Simulation summary

[RPBE] chlorine diffusion along the Σ5 (210)[001] symmetric tilt grain boundary in fcc iridium (remark: the same calculation in r2SCAN missed its lab check): energy of the substitutional Cl above the most stable state of Cl there = 0.25 eV, energy of the pair of substitutional Cl and a vacancy on Ir sites above the most stable state of Cl there = 0.00 eV, energy of the Cl interstitial or interstitialcy above the most stable state of Cl there = 1.34 eV
[r2SCAN on HSE06 geometries] alpha-quartz silica, Sn_Si–Cu_i, charge +2, spin 1/2, about C1 symmetry, nucleus: Cu with 4 O at 1.87 to 2.22 Å, part of the defect and with the most spin (remark: transition-metal guests' couplings missed their lab check; the orbital term is left out, and may be large): axial ⁶³Cu hyperfine coupling b (A∥ = a + 2b) = 253 MHz
[LAK with a full core hole on r2SCAN geometries] amorphous In-Ga mixed oxide with a molar In-to-Ga ratio of 1:2, O atom (neighbours Ga at 1.85 Å (which has 5 O), Ga at 1.93 Å (5 O), In at 2.18 Å (5 O)), sample 1, generated by quenching, no defect introduced, smeared by 1 eV, energy axis anchored to the peak position measured for ZnO (remark: such values missed their lab check; a learned potential made the glass): onset of the O K-edge absorption (where the cross-section reaches 0.25 Mb) = 532.27 eV, centroid of the O K-edge absorption (over 528 to 548 eV) = 538.66 eV, peak energy of the O K-edge absorption (1st of 3 peaks) = 535.0 eV, peak energy of the O K-edge absorption (2nd of 3 peaks) = 540.3 eV, peak energy of the O K-edge absorption (3rd of 3 peaks) = 544.2 eV
[DFT (r2SCAN)] β-gallium oxide, N_O–V_O, first O site 3-coordinate by Ga, mean 1.91 Å, second O site 4-coordinate by Ga, mean 2.01 Å, spin-only moments 1 μB (charge 0) and 0 μB (charge -1), charge -1 in a higher-lying local minimum (remark: one charge is never the lowest (negative U); such values missed their lab check): relaxation energy (charge 0, from the geometry of charge -1) = 1.14 eV, Huang Rhys factor (charge 0, from the geometry of charge -1) = 39, effective phonon energy (charge 0, along the 0/-1 configuration coordinate) = 24 meV, relaxation energy (charge -1, from the geometry of charge 0) = 0.99 eV, Huang Rhys factor (charge -1, from the geometry of charge 0) = 32, effective phonon energy (charge -1, along the 0/-1 configuration coordinate) = 25 meV
[r2SCAN+rVV10] Ta(NMe2)5 adsorbed on GaN(0001), with NH2 on three in four of the top Ga atoms and NH3 on the rest, associative (non-dissociative) adsorption at 0.95 nm⁻² (remark: the slab has an unscreened polarization field): shortest nonbonded distance from adsorbate H to surface H = 2.15 Å, largest change in Ta-N bond length on adsorption = 0.010 Å
[DFT-PBEsol] individual Rh atom on an uncovered IrO2(110) substrate, without surface reaction (remark: the same calculation in r2SCAN+rVV10 missed its lab check; the thin slab distorts): binding energy against the free atom (positive if bound) = 4.28 eV
[BEEF-vdW on rev-vdW-DF2 geometries] bare Ni(111), ordered monolayer of the alkyne C8H6 (R-C≡CH → RCC* + ½ H2, R = phenyl), 4.81 molecules per nm², 2 per cell (remark: not checked against measurements): reaction energy per molecule (from the uncoated surface and the gas, negative if favourable) = -1.33 eV, work function of the uncoated surface = 5.28 eV
[r2SCAN ΔSCF on r2SCAN+rVV10 geometries] bare (010) surface of NiSi (space group Pnma, b < a and b < c), C atom (in C6H7; bonded to H and 2 C, and to Ni of the surface; one of 3 alike) of reacted Pt(MeCp)Me3 (split into C2H6Pt (on Ni and Si), C6H7 (on Ni and Si) and CH3 (on Si)), adsorbed at an areal density of 0.89/nm² (remark: its lab check passed, but had no case like this; the thin slab distorts; the surface is metastable, as it has a lower form; other products may be lower): core-level C 1s binding energy (from the Fermi level, calibrated to one measured line) = 284.30 eV
[ωB97X-D3(BJ)] the gas-phase protolysis Ni(CH2CHCH2)2 + CH3C(O)OH → Ni(CH2CHCH2)(CH3C(O)O) + CH3CHCH2: Ni-C distance (reacting bond in the first reactant) = 1.97 Å, Ni-C Mayer bond order (reacting bond in the first reactant) = 1.75, Hirshfeld charge on the Ni in the first reactant = 0.10 e, H-O distance (reacting bond in the second reactant) = 0.97 Å, H-O Mayer bond order (reacting bond in the second reactant) = 0.95
[r2SCAN+rVV10] amorphous H12Si108 (a-Si:H, 10 at.% H), reaction Si-Si + HBr → Si-Br + H-Si of one molecule with one Si-Si bond, single site chosen for low TS energy: bond length 2.33 Å, attacked Si bound to 4 Si, leaving Si bound to 4 Si at 89°, 111° and 134° to the reacting bond (remark: barely checked against measurements; a learned potential made the glass; other bonds change too; some cells of the glass have a lower form; probably about 0.2 eV too low, to judge by coupled cluster on molecules; the attacked bond doesn't fully break): transition-state energy (relative to the free gas and the empty glass) = -0.13 eV
[DFT (r2SCAN)] amorphous Ga-Zn oxide (Ga:Zn = 1:5), Zn atom (bonded to 5 O; 3.25 Å from the defect) at interstitial H (charge -1; as H on metal; nearest metals Zn at 1.7 Å, Zn at 1.8 Å, Zn at 2.9 Å, Zn at 3.0 Å and Ga at 3.1 Å) (remark: not checked against measurements; a learned potential made the glass; usually not the lowest form at this charge; without the cell's charged background, about 0.2 eV higher per unit of positive charge; with the core hole its sign may differ): initial-state Zn 1s binding-energy shift (relative to its element's mean in the defect-free film) = -0.20 eV, initial-state Zn 1s binding-energy shift (relative to the same atom without the defect) = 0.38 eV
[transition-state theory with Eckart tunneling on ωB97M-V//ωB97X-D3(BJ)] the gas-phase reaction Hf(CH3O)3Cp + SiH3NHSiH3 → Hf(N(SiH3)2)(CH3O)2Cp + CH3OH, second reactant: a molecular model of an imide bridge; surface modeled: silicon nitride (remark: not checked against measurements): log10 of the rate constant in cm³ molecule⁻¹ s⁻¹ (100 °C, high-pressure limit) = -20.3, log10 of the rate constant in cm³ molecule⁻¹ s⁻¹ (200 °C, high-pressure limit) = -19.4, log10 of the rate constant in cm³ molecule⁻¹ s⁻¹ (300 °C, high-pressure limit) = -18.8, log10 of the rate constant in cm³ molecule⁻¹ s⁻¹ (400 °C, high-pressure limit) = -18.3